Computed values

Task: estimate the PBE result for a (11-20)-oriented surface of CuPt-ordered InAs0.5Sb0.5 (4.5 Å film).
Answer: E_vac − E_CBM 3.40 eV

Q: What does PBE+D3(BJ) give for a two-dimensional (2D) nanosheet of BiSbSe2Te [R3m, No. 160] (3 layers)?
A: The cleaving energy is 0.43 J/m2.

Task: estimate the LDA result for a two-dimensional (2D) nanosheet of HfSSe.
Answer: a-axis lattice constant 3.620 Å, lattice parameter b 18.77 Å and vertical distance between the top and bottom atoms 3.172 Å

Q: What does SevenNet-l3i5 (machine-learned potential) give for ordered AlP0.5As0.5 [R3m, No. 160]?
A: The V/N is 22.0 Å3/atom.

Task: estimate the LDA result for Ga substituting for Ge in rutile GeO2 [P42/mnm] (1 in 8) (remark: doubtful: it includes the strain energy of another functional's geometry).
Answer: substitutional energy 0.91 eV

Q: What does MS2 give for a neutral vacancy on the germanium sublattice (site 4 of 5) in ordered Ge0.3125Si0.6875 [Pm, No. 6] (32-atom cell, Ge-rich) (remark: doubtful: it includes the strain energy of another functional's geometry)?
A: The defect formation energy is 2.94 eV.

Q: What does r2SCAN give for Sc3In2GaN6 [C2/m, No. 12]?
A: The V/N is 11.5 Å3/atom.

Q: What does PBEsol give for a thin film exposing the (11-20) face of PdAu (about 7 Å thick ({110} on the underlying cubic axes), with Ni for the outermost Pd)?
A: The N(E) within ~0.2 eV of EF is 0.935 states/eV per atom, the electron spin polarization in an energy window around EF is -58.25 % and the maximum spin magnetic moment on a single atom is 0.837 Bohr magnetons.